| Formula | Space group | Case | Theory | Remark | Result |
|---|---|---|---|---|---|
| GaAl11 | Amm2 | - | PBE+D3(BJ) | - | mean density of states in a window of roughly ±0.4 eV centred on E<sub>F</sub> 0.381 states/eV per atom |
| Li8WO6 | R-3 | - | r²SCAN | doubtful | mean density of states in a window of roughly ±0.4 eV centred on E<sub>F</sub> 0.434 states/eV per atom |
| ordered W<sub>0.5</sub>Mo<sub>0.5</sub>Al<sub>5</sub> | P312, No. 149 | - | PW91 | - | mean density of states in a window of roughly ±0.4 eV centred on E<sub>F</sub> 0.181 states/eV per atom |
| Mo<sub>3</sub>SnS<sub>8</sub> | Imm2, No. 44 | (010)-plane biaxial strain: +2.25% | DFT-LDA | - | mean density of states in a window of roughly ±0.4 eV centred on E<sub>F</sub> 0.236 states/eV per atom |
| TaMoN<sub>2</sub> | C2/m, No. 12 | uniaxial [010] strain of -2.4%, laterally clamped | GGA-PBEsol | - | mean density of states in a window of roughly ±0.4 eV centred on E<sub>F</sub> 0.374 states/eV per atom |
| MnCo<sub>6</sub> | Cmcm, No. 63 | - | MS2 | - | mean density of states in a window of roughly ±0.4 eV centred on E<sub>F</sub> 0.946 states/eV per atom; spin polarization near E<sub>F</sub> -4.70 %; highest spin magnetic moment among all atomic sites 1.754 μB |
| LiAuSb | P4<sub>2</sub>22, No. 93 | - | r²SCAN | - | mean density of states in a window of roughly ±0.4 eV centred on E<sub>F</sub> 0.389 states/eV per atom; ΔE relative to the F-43m configuration 95.53 meV per atom |
| LiNiO2 | Imma | - | GGA-PBE | - | mean density of states in a window of roughly ±0.4 eV centred on E<sub>F</sub> 0.439 states/eV per atom; spin polarization near E<sub>F</sub> 27.28 %; highest spin magnetic moment among all atomic sites 0.396 μB; ΔE relative to the R-3m configuration 39.79 meV per atom |
| Ge3As4 | Fd-3m | - | GGA-PBE | - | mean density of states in a window of roughly ±0.4 eV centred on E<sub>F</sub> 0.576 states/eV per atom |
| TaV4WC6 | P-6 | +1.6% biaxial strain in the (0001) plane | r²SCAN | - | mean density of states in a window of roughly ±0.4 eV centred on E<sub>F</sub> 0.841 states/eV per atom; strain-induced change in total energy 9.486 meV per atom; half-trace of the in-plane stress tensor (compression negative) 9.323 GPa |
| Ga<sub>3</sub>B<sub>3</sub>N<sub>5</sub>As | P3m1, No. 156 | (0001)-plane biaxial strain: -2.4% | PBE+D3(BJ) | doubtful | mean density of states in a window of roughly ±0.4 eV centred on E<sub>F</sub> 0.116 states/eV per atom |
| CaMgPt6O8 | Pm-3 | - | r²SCAN | - | mean density of states in a window of roughly ±0.4 eV centred on E<sub>F</sub> 0.191 states/eV per atom |
| ordered Zr<sub>0.75</sub>Ti<sub>0.25</sub>PtSi | Pm, No. 6 | (001)-plane biaxial strain: +1% | r²SCAN | doubtful: the average over energy may be far from the value at the Fermi level itself, and can even change the other way | mean density of states in a window of roughly ±0.4 eV centred on E<sub>F</sub> 0.299 states/eV per atom |
| ordered W<sub>0.5</sub>Mo<sub>0.5</sub>B<sub>2</sub> | R-3m, No. 166 | (10-10) in-plane biaxial strain of +1.5%, no out-of-plane cell relaxation | DFT-LDA | - | mean density of states in a window of roughly ±0.4 eV centred on E<sub>F</sub> 0.295 states/eV per atom |
| ordered LiFeP<sub>0.5</sub>As<sub>0.5</sub> | P4mm, No. 99 | FM state | LAK | - | mean density of states in a window of roughly ±0.4 eV centred on E<sub>F</sub> 0.531 states/eV per atom; spin polarization near E<sub>F</sub> -6.86 %; highest spin magnetic moment among all atomic sites 2.374 μB |
| HfMoN<sub>2</sub> | P3m1, No. 156 | - | r²SCAN | - | mean density of states in a window of roughly ±0.4 eV centred on E<sub>F</sub> 0.382 states/eV per atom |
| IrAgNiAl9 | P4mm | - | DFT-LDA | doubtful | mean density of states in a window of roughly ±0.4 eV centred on E<sub>F</sub> 0.370 states/eV per atom |
| Cd<sub>2</sub>Bi<sub>2</sub>O<sub>7</sub> | Fd-3m, No. 227 | - | GGA-PBE | - | mean density of states in a window of roughly ±0.4 eV centred on E<sub>F</sub> 0.120 states/eV per atom |
| SiNb<sub>2</sub>N<sub>3</sub> | P-3m1, No. 164 | - | SCAN | - | mean density of states in a window of roughly ±0.4 eV centred on E<sub>F</sub> 0.311 states/eV per atom |
| VMo<sub>2</sub>N<sub>3</sub> | P-3m1, No. 164 | - | revPBE | - | mean density of states in a window of roughly ±0.4 eV centred on E<sub>F</sub> 0.469 states/eV per atom |
| Cu<sub>3</sub>Se<sub>2</sub>Te | P3m1, No. 156 | - | RPBE | - | mean density of states in a window of roughly ±0.4 eV centred on E<sub>F</sub> 0.352 states/eV per atom |
| Cr<sub>5</sub>B<sub>3</sub> | I4/mcm, No. 140 | uniaxial [001] strain of -3.6%, laterally clamped | GGA-PBE | - | mean density of states in a window of roughly ±0.4 eV centred on E<sub>F</sub> 0.744 states/eV per atom; strain-induced change in total energy 20.74 meV per atom; uniaxial stress (tension positive) -20.92 GPa |
| TaNb2N3 | Amm2 | +1% uniaxial strain along [100] | GGA-PBE | - | mean density of states in a window of roughly ±0.4 eV centred on E<sub>F</sub> 0.193 states/eV per atom; strain-induced change in total energy 1.735 meV per atom; uniaxial stress (tension positive) 5.378 GPa |
| BaAgFeAs<sub>2</sub> | F222, No. 22 | - | GGA-PBEsol | - | mean density of states in a window of roughly ±0.4 eV centred on E<sub>F</sub> 0.445 states/eV per atom; highest spin magnetic moment among all atomic sites 2.803 μB |
| HfZr2CrF12 | R-3m | +3.6% biaxial strain in the (0001) plane | GGA-PBEsol | doubtful | mean density of states in a window of roughly ±0.4 eV centred on E<sub>F</sub> 0.582 states/eV per atom; spin polarization near E<sub>F</sub> 30.98 % |
| Si<sub>11</sub>C | Cm, No. 8 | [010], [001] shear strain component = +1.5% | WC | - | mean density of states in a window of roughly ±0.4 eV centred on E<sub>F</sub> 0.081 states/eV per atom |
| Hf5ZrN6 | C2/m | -1% biaxial strain in the (001) plane | GGA-PBE | - | mean density of states in a window of roughly ±0.4 eV centred on E<sub>F</sub> 0.291 states/eV per atom |
| Hf5As5O2 | C2/m | - | WC | - | mean density of states in a window of roughly ±0.4 eV centred on E<sub>F</sub> 0.387 states/eV per atom |
| Sn3Sb4 | I-43d | at 3 GPa | GGA-PBEsol | - | mean density of states in a window of roughly ±0.4 eV centred on E<sub>F</sub> 0.583 states/eV per atom; enthalpy difference with respect to the P63/m structure 8.160 meV per atom |
| TiV<sub>4</sub>Si<sub>3</sub> | I4/mcm, No. 140 | (001)-plane biaxial strain: +2.4% | GGA-PBE | doubtful: the average over energy may be far from the value at the Fermi level itself, and can even change the other way | mean density of states in a window of roughly ±0.4 eV centred on E<sub>F</sub> 0.848 states/eV per atom |
| Ta<sub>3</sub>VW<sub>2</sub>N<sub>6</sub> | Pmm2, No. 25 | - | LAK | - | mean density of states in a window of roughly ±0.4 eV centred on E<sub>F</sub> 0.335 states/eV per atom |
| cubic Co3TlN | Pm-3m | spin-paired calculation | GGA-PBE | doubtful | mean density of states in a window of roughly ±0.4 eV centred on E<sub>F</sub> 1.295 states/eV per atom |